gas-phase reaction SnH3(iBu) → SnH2 + isobutane by transition-state theory on ωB97M-V//PBE0-D3(BJ) (remark: not checked against measurements) => log10(k∞/s⁻¹) at 200 °C -12.7, log10(k∞/s⁻¹) at 300 °C -8.2, log10(k∞/s⁻¹) at 400 °C -4.9